ordered Ga<sub>0.875</sub>Al<sub>0.125</sub>P<sub>0.25</sub>As<sub>0.75</sub> (R3, no. 146), ε<sub>biax</sub> = +1.2% in the (0001) plane; PBEsol; strain along the (0001) plane normal -0.686 %
HfSSe (P-3m1, no. 164), ordered P-3m1 structure with 25% unlike-atom pairs; PBE+D3(BJ); crystallographic density D<sub>x</sub> 7.007 g/cm^3; average nearest-neighbor distance 2.579 Å
HfNbO4 (P-4m2); revTPSS; mean density of states in a window of roughly ±0.2 eV centred on E<sub>F</sub> 0.652 states/eV per atom
AlB<sub>2</sub>P<sub>2</sub>Sb (P3m1, no. 156), at 10 GPa; HSE06@PBE; calculated energy band gap 0.75 eV
lithium niobium selenide Li<sub>2</sub>NbSe<sub>2</sub> (P-4m2, no. 115), ε<sub>biax</sub> = +0.8% in the (001) plane; PBEsol; calculated energy band gap 0.00 eV
cadmium mercury telluride CdHg<sub>5</sub>Te<sub>6</sub> (P31m, no. 157), +1.5% shear deformation between [1-100] and [0001]; Stillinger-Weber (force field) (remark: doubtful: the cell may not be fully relaxed); total energy per atom referenced to zero strain 0.330 meV/atom
willemite-II Si3N4 (I-43d), -1% biaxial strain in the (001) plane; PBEsol; total energy per atom referenced to zero strain 2.108 meV/atom; half-trace of the in-plane stress tensor (compression negative) -3.499 GPa
ordered ThNBr<sub>0.5</sub>Cl<sub>0.5</sub> (P2<sub>1</sub>/m, no. 11), ε<sub>biax</sub> = +3% in the (001) plane; r²SCAN+rVV10; volume 21.0 Å³ per atom
ordered Cd<sub>0.5</sub>Zn<sub>0.5</sub>SiO<sub>3</sub> (R3, no. 146); PBEsol; volume 9.8 Å³ per atom
InGa<sub>2</sub>AsSb<sub>2</sub> (I-4m2, no. 119); PET-MAD-S 1.6 (machine-learned potential); lowest zone-centre optic mode frequency (negative when imaginary) 46.68 cm⁻¹
Al<sub>2</sub>AsPO<sub>8</sub> (P222, no. 16); PBE+D3; m<sub>e</sub>* 0.68 m_0
BiSbO<sub>4</sub> (P2<sub>1</sub>/c, no. 14); SevenNet-0 (machine-learned potential); E<sub>form</sub> -1.33 eV/atom